Relaxed structures from a DFT study of the P vacancy at the P core of the Lomer edge dislocation in InP (F-43m)

They can include metastable forms and reference structures, such as a clean host or a free molecule. Learned potentials proposed many of the starting structures, and made any amorphous part.

The defect in the dipole's cell (In280P279, charge +3, net moment 2 μB), relaxed in r2SCAN:
559
Lattice="20.6708 -20.9767 -2.0937 20.6722 20.9767 2.0832 0 0 16.707" pbc="T T T"
In 20.654 -18.751 -0.003
P 22.831 -17.254 -0.003
P 18.651 -17.211 -0.002
In 21.267 -12.769 -0.003
In 25.401 -12.794 -0.005
In 17.221 -12.648 0
In 13.126 -12.442 0.027
P 23.348 -11.256 -0.004
P 27.552 -11.331 -0.004
P 19.285 -11.195 -0.004
P 11.022 -11.094 -0.009
P 15.231 -11.115 -0.001
In 8.928 -6.952 -0.005
In 13.116 -6.952 -0.006
In 17.188 -6.835 -0.004
In 21.204 -6.734 -0.003
In 25.359 -6.719 -0.003
In 29.584 -6.631 -0.001
In 33.803 -6.631 -0.002
P 11.021 -5.605 -0.006
P 6.943 -5.429 -0.004
P 15.101 -5.429 -0.006
P 19.117 -5.226 -0.004
P 23.233 -5.213 -0.003
P 27.415 -5.155 0
P 35.971 -5.155 -0.002
P 31.693 -5.037 0
In 9.657 -1.17 -0.005
In 12.387 -1.17 -0.005
In 1.565 -0.756 0.003
In 5.714 -0.831 -0.001
In 16.33 -0.83 -0.003
In 20.479 -0.756 -0.002
In 24.685 -0.721 0.002
In 38.701 -0.721 -0.002
In 28.978 -0.576 0.028
In 34.409 -0.575 0.027
P 9.102 -2.614 2.035
P 12.942 -2.614 2.034
P 20.237 -20.201 2.088
In 19.004 -15.752 2.082
In 23.123 -15.776 2.082
P 25.279 -14.305 2.083
P 21.105 -14.248 2.083
P 17.13 -14.075 2.089
In 23.368 -9.752 2.084
In 27.549 -9.779 2.084
In 31.693 -9.785 2.084
In 11.022 -9.694 2.081
In 15.226 -9.716 2.09
In 19.301 -9.75 2.085
P 8.913 -8.343 2.086
P 13.13 -8.342 2.085
P 17.262 -8.258 2.085
P 21.313 -8.213 2.085
P 25.45 -8.241 2.085
P 29.621 -8.187 2.085
In 11.022 -4.201 2.067
In 7.04 -4.018 2.091
In 15.005 -4.018 2.089
In 18.899 -3.763 2.085
In 23.015 -3.729 2.085
In 27.264 -3.641 2.085
In 36.122 -3.641 2.083
In 31.693 -3.488 2.087
P 5.261 -2.265 2.089
P 16.784 -2.265 2.087
P 20.873 -2.212 2.085
P 25.042 -2.192 2.086
P 38.344 -2.192 2.082
P 29.366 -2.086 2.086
P 34.02 -2.085 2.084
In 8.521 2.037 2.08
In 13.524 2.037 2.079
In 4.197 2.2 2.086
In 17.847 2.2 2.082
In 22.061 2.226 2.085
In 26.215 2.264 2.09
In 37.173 2.265 2.086
P 11.022 3.238 2.083
P 6.461 3.616 2.092
P 15.583 3.616 2.09
P 19.884 3.723 2.086
P 24.064 3.765 2.086
P 27.936 4.11 2.092
P 35.452 4.111 2.091
In 8.945 8.036 2.089
In 13.1 8.035 2.088
In 17.315 8.182 2.085
In 21.449 8.207 2.085
In 25.495 8.328 2.086
In 29.589 8.534 2.111
P 11.022 9.628 2.089
P 15.163 9.645 2.088
P 19.367 9.72 2.086
P 23.431 9.781 2.083
P 27.484 9.861 2.084
In 25.528 14.142 2.082
In 21.512 14.242 2.085
In 17.357 14.257 2.089
P 19.483 15.764 2.087
P 23.599 15.751 2.084
In 30.178 3.02 2.176
In 33.208 3.024 2.176
In 31.694 5.523 3.908
In 13.077 -12.543 4.114
P 15.185 -11.177 4.135
P 11.022 -11.123 4.15
P 29.678 7.004 4.092
P 33.709 7.005 4.092
In 20.713 -18.757 4.177
P 18.737 -17.207 4.176
P 22.867 -17.25 4.173
In 21.262 -12.769 4.171
In 25.399 -12.793 4.172
In 17.217 -12.653 4.181
P 23.345 -11.256 4.172
P 27.551 -11.331 4.172
P 19.279 -11.196 4.173
In 8.942 -6.941 4.172
In 13.101 -6.941 4.172
In 17.191 -6.838 4.174
In 21.205 -6.735 4.173
In 25.359 -6.72 4.172
In 29.583 -6.632 4.173
In 33.804 -6.632 4.172
P 11.021 -5.566 4.171
P 6.941 -5.437 4.173
P 15.103 -5.437 4.172
P 19.118 -5.227 4.173
P 23.233 -5.213 4.173
P 27.415 -5.155 4.172
P 35.971 -5.155 4.17
P 31.693 -5.039 4.173
In 9.532 -1.362 4.173
In 12.512 -1.362 4.173
In 1.575 -0.758 4.177
In 5.726 -0.829 4.176
In 16.318 -0.829 4.173
In 20.469 -0.758 4.172
In 24.679 -0.723 4.171
In 38.707 -0.723 4.168
In 28.959 -0.617 4.164
In 34.428 -0.616 4.163
P 7.995 0.617 4.176
P 14.049 0.617 4.175
P 3.765 0.754 4.179
P 18.278 0.754 4.175
P 22.478 0.776 4.176
P 26.7 0.837 4.184
P 36.687 0.838 4.181
P 30.581 1.418 4.176
P 32.808 1.419 4.176
In 11.022 4.841 4.174
In 6.659 5.123 4.175
In 15.386 5.123 4.173
In 19.593 5.2 4.171
In 23.712 5.224 4.17
In 27.669 5.517 4.18
In 35.719 5.519 4.178
P 8.92 6.465 4.176
P 13.125 6.465 4.176
P 17.436 6.672 4.174
P 21.611 6.729 4.171
P 25.586 6.901 4.174
In 15.167 11.198 4.176
In 19.348 11.224 4.174
In 23.415 11.227 4.172
In 27.49 11.26 4.175
P 17.266 12.736 4.176
P 25.453 12.719 4.17
P 13.095 12.79 4.178
P 21.402 12.764 4.173
In 19.701 17.248 4.175
In 23.817 17.213 4.173
P 21.843 18.765 4.173
In 15.204 -9.755 6.223
In 11.022 -9.727 6.248
P 8.92 -8.361 6.247
P 13.123 -8.361 6.246
P 17.241 -8.282 6.247
P 31.694 4.46 6.183
In 29.638 8.433 6.198
P 27.53 9.799 6.22
P 20.239 -20.202 6.263
In 23.134 -15.774 6.261
In 19.019 -15.743 6.263
P 25.29 -14.305 6.261
P 21.118 -14.242 6.262
P 17.127 -14.087 6.265
In 19.298 -9.75 6.261
In 23.366 -9.751 6.26
In 27.549 -9.778 6.261
In 31.693 -9.783 6.261
P 21.31 -8.213 6.261
P 25.449 -8.24 6.261
P 29.62 -8.185 6.262
In 11.021 -4.205 6.279
In 7.04 -4.021 6.257
In 15.003 -4.021 6.256
In 18.897 -3.766 6.261
In 23.014 -3.729 6.26
In 27.263 -3.642 6.258
In 36.123 -3.642 6.257
In 31.693 -3.489 6.26
P 9.102 -2.617 6.311
P 12.941 -2.617 6.31
P 5.262 -2.267 6.262
P 16.781 -2.267 6.26
P 20.87 -2.213 6.261
P 25.041 -2.193 6.259
P 38.345 -2.192 6.256
P 29.365 -2.087 6.253
P 34.021 -2.086 6.252
In 8.529 2.037 6.271
In 13.515 2.037 6.269
In 4.222 2.199 6.269
In 17.822 2.199 6.266
In 22.002 2.219 6.265
In 26.094 2.256 6.272
In 37.294 2.257 6.268
In 29.912 2.75 6.293
In 33.476 2.751 6.293
P 11.022 3.24 6.267
P 6.475 3.619 6.261
P 15.569 3.619 6.259
P 19.848 3.727 6.262
P 23.979 3.769 6.264
P 27.807 4.07 6.258
P 35.581 4.072 6.257
In 8.945 8.036 6.265
In 13.1 8.036 6.264
In 17.317 8.183 6.263
In 21.454 8.207 6.26
In 25.498 8.323 6.267
P 11.022 9.628 6.266
P 15.164 9.646 6.264
P 19.371 9.72 6.262
P 23.437 9.78 6.26
In 25.524 14.139 6.259
In 21.511 14.241 6.261
In 17.357 14.257 6.263
P 23.597 15.749 6.26
P 19.483 15.764 6.262
In 20.717 -18.758 8.35
P 22.871 -17.25 8.35
In 21.272 -12.764 8.35
In 25.404 -12.79 8.349
In 17.222 -12.652 8.348
In 13.133 -12.465 8.334
P 19.286 -11.196 8.349
P 11.021 -11.118 8.343
P 15.232 -11.118 8.34
In 8.93 -6.973 8.343
In 13.113 -6.973 8.342
In 17.176 -6.856 8.338
In 21.2 -6.736 8.349
In 25.357 -6.72 8.349
In 33.805 -6.631 8.35
P 11.021 -5.619 8.345
P 6.949 -5.441 8.347
P 15.095 -5.441 8.345
P 19.105 -5.24 8.345
P 23.229 -5.214 8.349
P 27.413 -5.154 8.349
P 35.973 -5.154 8.347
P 31.693 -5.038 8.349
In 9.657 -1.171 8.349
In 12.387 -1.172 8.349
In 16.326 -0.832 8.349
In 20.471 -0.76 8.35
In 38.709 -0.729 8.347
In 27.682 5.495 8.347
In 35.706 5.497 8.346
In 31.694 5.814 8.293
P 29.587 7.112 8.329
P 33.8 7.113 8.328
In 23.418 11.226 8.348
In 27.511 11.221 8.309
P 25.474 12.695 8.333
P 21.406 12.764 8.349
In 19.702 17.248 8.35
In 23.818 17.211 8.348
P 21.845 18.764 8.348
P 18.74 -17.208 8.351
P 23.353 -11.251 8.35
P 27.555 -11.327 8.351
In 29.582 -6.631 8.351
In 1.573 -0.76 8.354
In 5.718 -0.832 8.352
In 24.677 -0.729 8.351
In 28.957 -0.645 8.354
In 34.43 -0.645 8.352
P 7.929 0.637 8.352
P 14.114 0.637 8.35
P 3.757 0.75 8.354
P 18.287 0.75 8.35
P 22.476 0.774 8.351
P 26.693 0.833 8.354
P 36.694 0.835 8.351
P 30.577 1.373 8.372
P 32.811 1.375 8.372
In 11.022 4.848 8.352
In 6.667 5.116 8.353
In 15.378 5.116 8.351
In 19.582 5.203 8.35
In 23.697 5.233 8.351
P 8.921 6.468 8.354
P 13.124 6.468 8.353
P 17.425 6.671 8.352
P 21.598 6.734 8.351
P 25.589 6.889 8.351
In 15.167 11.199 8.353
In 19.35 11.226 8.35
P 17.267 12.737 8.352
P 13.096 12.791 8.355
P 20.247 -20.204 10.437
In 23.134 -15.773 10.438
In 19.02 -15.742 10.436
P 25.287 -14.301 10.438
P 21.119 -14.241 10.438
P 17.13 -14.083 10.437
In 19.301 -9.751 10.437
In 27.55 -9.776 10.44
In 31.693 -9.781 10.44
In 11.022 -9.719 10.432
In 15.219 -9.731 10.439
In 23.37 -9.748 10.44
P 8.918 -8.357 10.442
P 13.125 -8.356 10.441
P 17.256 -8.267 10.438
P 21.313 -8.212 10.439
P 25.452 -8.235 10.442
P 29.621 -8.182 10.442
In 11.022 -4.208 10.414
In 7.041 -4.025 10.438
In 15.004 -4.025 10.437
In 18.894 -3.772 10.433
In 23.01 -3.732 10.439
In 27.257 -3.651 10.443
In 36.13 -3.65 10.441
In 31.693 -3.497 10.443
P 9.103 -2.62 10.385
P 12.941 -2.621 10.385
P 5.264 -2.27 10.44
P 16.78 -2.27 10.438
P 20.866 -2.218 10.436
P 25.037 -2.197 10.439
P 38.349 -2.196 10.436
P 29.36 -2.103 10.445
P 34.026 -2.102 10.444
In 8.53 2.036 10.433
In 13.514 2.036 10.432
In 4.225 2.198 10.439
In 17.82 2.198 10.435
In 21.998 2.219 10.438
In 26.089 2.251 10.44
In 37.299 2.252 10.436
P 11.022 3.24 10.437
P 6.477 3.619 10.446
P 15.567 3.619 10.444
P 19.845 3.727 10.439
P 23.975 3.768 10.438
P 27.804 4.066 10.437
P 35.585 4.068 10.435
P 31.694 4.461 10.396
In 8.946 8.039 10.443
In 13.099 8.039 10.442
In 17.311 8.186 10.439
In 21.444 8.212 10.438
In 25.493 8.324 10.434
In 29.583 8.511 10.418
P 11.022 9.632 10.444
P 15.161 9.649 10.443
P 19.363 9.725 10.44
P 23.43 9.78 10.436
P 27.483 9.858 10.425
In 25.54 14.121 10.424
In 21.515 14.241 10.437
In 17.359 14.257 10.44
P 23.611 15.737 10.432
P 19.486 15.763 10.438
In 29.911 2.755 10.457
In 33.479 2.756 10.457
In 20.715 -18.758 12.524
P 22.868 -17.251 12.525
P 18.74 -17.205 12.526
In 21.267 -12.768 12.528
In 25.401 -12.793 12.529
In 17.225 -12.657 12.524
In 13.122 -12.475 12.524
P 23.349 -11.254 12.528
P 27.553 -11.33 12.527
P 19.283 -11.196 12.528
P 11.022 -11.115 12.533
P 15.226 -11.134 12.537
In 8.941 -6.943 12.521
In 13.103 -6.943 12.52
In 17.191 -6.839 12.524
In 21.205 -6.735 12.527
In 25.362 -6.715 12.533
In 29.583 -6.628 12.532
In 33.803 -6.628 12.531
P 11.021 -5.569 12.523
P 6.94 -5.437 12.525
P 15.103 -5.437 12.523
P 19.118 -5.228 12.526
P 23.233 -5.212 12.529
P 27.418 -5.147 12.54
P 35.969 -5.147 12.539
P 31.693 -5.033 12.538
In 9.532 -1.366 12.523
In 12.512 -1.366 12.522
In 1.581 -0.764 12.529
In 5.73 -0.833 12.527
In 16.314 -0.832 12.525
In 20.463 -0.765 12.525
In 24.674 -0.729 12.527
In 38.713 -0.729 12.524
In 28.96 -0.64 12.534
In 34.427 -0.64 12.532
P 7.998 0.616 12.527
P 14.046 0.616 12.526
P 3.771 0.752 12.529
P 18.273 0.752 12.525
P 22.468 0.773 12.525
P 26.69 0.834 12.527
P 36.697 0.835 12.523
In 11.022 4.841 12.529
In 6.664 5.125 12.53
In 15.38 5.124 12.528
In 19.582 5.204 12.527
In 23.696 5.234 12.524
In 27.679 5.505 12.514
In 35.708 5.506 12.513
In 31.694 5.827 12.473
P 8.922 6.468 12.531
P 13.122 6.468 12.53
P 17.428 6.676 12.528
P 21.597 6.735 12.526
P 25.586 6.893 12.522
P 29.585 7.122 12.516
P 33.802 7.122 12.515
In 15.166 11.201 12.532
In 19.346 11.228 12.53
In 23.414 11.225 12.524
In 27.496 11.245 12.524
P 17.264 12.742 12.533
P 25.459 12.71 12.524
P 13.095 12.795 12.535
P 21.403 12.765 12.527
In 19.706 17.245 12.528
In 23.822 17.205 12.521
P 21.85 18.759 12.524
P 30.576 1.386 12.554
P 32.812 1.387 12.554
P 20.228 -20.199 14.613
In 19.009 -15.75 14.621
In 23.125 -15.778 14.617
P 25.284 -14.309 14.615
P 21.109 -14.247 14.617
P 17.129 -14.078 14.619
In 23.368 -9.75 14.616
In 27.55 -9.778 14.616
In 31.693 -9.784 14.616
In 11.022 -9.695 14.61
In 15.223 -9.715 14.614
In 19.301 -9.749 14.615
P 8.915 -8.342 14.609
P 13.129 -8.342 14.608
P 17.262 -8.258 14.615
P 21.313 -8.212 14.616
P 25.45 -8.24 14.617
P 29.621 -8.186 14.617
In 11.021 -4.202 14.628
In 7.038 -4.019 14.608
In 15.005 -4.019 14.607
In 18.9 -3.763 14.614
In 23.016 -3.727 14.617
In 27.271 -3.629 14.63
In 36.116 -3.628 14.628
In 31.693 -3.477 14.626
P 5.26 -2.265 14.615
P 16.783 -2.265 14.613
P 20.873 -2.211 14.616
P 25.043 -2.189 14.62
P 38.343 -2.189 14.617
P 29.373 -2.063 14.647
P 34.013 -2.062 14.646
In 8.529 2.035 14.623
In 13.515 2.035 14.621
In 4.223 2.197 14.62
In 17.822 2.197 14.616
In 22 2.218 14.612
In 26.086 2.254 14.608
In 37.302 2.255 14.604
In 29.893 2.753 14.638
In 33.496 2.754 14.639
P 11.022 3.239 14.621
P 6.476 3.618 14.613
P 15.569 3.618 14.611
P 19.847 3.726 14.614
P 23.975 3.771 14.613
P 27.797 4.075 14.605
P 35.591 4.077 14.604
P 31.694 4.45 14.577
In 8.945 8.037 14.62
In 13.1 8.037 14.619
In 17.314 8.184 14.619
In 21.449 8.208 14.617
In 25.491 8.319 14.61
In 29.594 8.501 14.608
P 11.022 9.63 14.62
P 15.163 9.647 14.619
P 19.367 9.722 14.618
P 23.433 9.781 14.614
P 27.49 9.842 14.622
In 25.525 14.137 14.609
In 21.51 14.242 14.616
In 17.354 14.262 14.624
P 23.598 15.749 14.613
P 19.482 15.765 14.618
P 9.102 -2.616 14.662
P 12.941 -2.616 14.662
In 31.694 5.933 16.532
P 7.927 0.637 16.704
P 14.117 0.637 16.703
P 3.751 0.751 16.706
P 18.293 0.751 16.702
P 22.487 0.778 16.701
P 26.702 0.845 16.698
P 36.685 0.846 16.695
In 11.022 4.846 16.707
In 6.662 5.114 16.708
In 15.382 5.113 16.706
In 19.59 5.199 16.706
In 23.706 5.226 16.709
In 27.655 5.484 16.694
In 35.733 5.485 16.693
P 8.918 6.465 16.707
P 13.126 6.465 16.707
P 17.431 6.667 16.706
P 21.607 6.729 16.705
P 25.587 6.898 16.704
P 29.566 7.107 16.744
P 33.822 7.108 16.743
In 15.166 11.198 16.708
In 19.348 11.226 16.706
In 23.415 11.228 16.702
In 27.493 11.261 16.699
P 17.265 12.737 16.708
P 25.454 12.719 16.701
P 13.095 12.791 16.71
P 21.402 12.765 16.704
In 19.7 17.25 16.707
In 23.816 17.213 16.701
P 21.843 18.765 16.704
P 30.576 1.502 16.797
P 32.812 1.503 16.798
